Calculated properties

When NaPbRhH6 [F-43m] is calculated with WC, the directionally averaged hole effective mass (harmonic mean) is 0.955 m0, the shear modulus (VRH average) is 17.61 GPa, the VRH-averaged elastic modulus E is 46.38 GPa, the single-crystal elastic constant C11 is 70.04 GPa and the single-crystal elastic constant C12 is 28.37 GPa.

When Xe [Fm-3m] (at 4.5 GPa) is calculated with r2SCAN+D3(BJ), the directionally averaged hole effective mass (harmonic mean) is 0.793 m0.

When SrTiN2O8 [C2/c] (ε_biax = -2.4% in the (100) plane) is calculated with r2SCAN, the directionally averaged hole effective mass (harmonic mean) is 1.554 m0, the E_strained − E_unstrained is 8.360 meV/atom and the average in-plane stress (tensile positive) is -4.505 GPa.

When SrZrO3 (strontium zirconium trioxide) [Cmcm] (under 2.5 GPa pressure) is calculated with PBEsol (remark: doubtful), the directionally averaged hole effective mass (harmonic mean) is 1.798 m0.

We ran PBEsol on Pb2Hg2S3Te [R3m] (remark: doubtful: the gap is so narrow that the bands may be inverted) and found that its directionally averaged hole effective mass (harmonic mean) is 0.689 m0.

When 2H-YCuO2 [P63/mmc] (+2.4% biaxial strain in the (10-10) plane) is calculated with LAK (remark: doubtful), the directionally averaged hole effective mass (harmonic mean) is 2.389 m0.

We ran LDA on BeO (beryllium monoxide) [P42/mnm] (+3% biaxial (100) strain at constant perpendicular cell length) and found that its directionally averaged hole effective mass (harmonic mean) is 1.272 m0.

We ran TASK on TlScF6 [R-3] (remark: doubtful) and found that its directionally averaged hole effective mass (harmonic mean) is 7.233 m0.